orthorhombic TbIrGe (space group Pnma); r2SCAN meta-GGA; heat of formation: -1.02 eV/atom
KNaS (space group Pnma); r2SCAN meta-GGA; heat of formation: -1.30 eV/atom
rhombohedral ZnMnSe2 (space group R3m); r2SCAN meta-GGA; heat of formation: -0.88 eV/atom
SrCu3Ga2 (space group Cmmm); r2SCAN meta-GGA; heat of formation: -0.24 eV/atom
hexagonal La3CuSnSe7 (space group P6_3); HSE06 hybrid DFT; heat of formation: -1.62 eV/atom
LiCrVO4 (space group Imma); r2SCAN+U; heat of formation: -2.44 eV/atom
monoclinic MgSc2Te4 (space group C2/m); rev-vdW-DF2; heat of formation: -1.15 eV/atom
cubic CoSeS (space group P2_13); r2SCAN meta-GGA; heat of formation: -0.38 eV/atom
Sr3AlN3 (space group P63/m); r2SCAN meta-GGA; heat of formation: -0.97 eV/atom
rhombohedral SrHgO2 (space group R-3m); r2SCAN meta-GGA; heat of formation: -1.85 eV/atom
rhombohedral NbFe (space group R-3m); r2SCAN meta-GGA; heat of formation: -0.03 eV/atom
chalcopyrite CuAlS2 (space group I-42d); r2SCAN+rVV10; heat of formation: -0.97 eV/atom